Computed values

Compound, Space group, Functional, Remark, Harmonic mean of the directional hole effective masses [m0]
KLiTa2O6, R3, DFT (PBE), doubtful, 1.873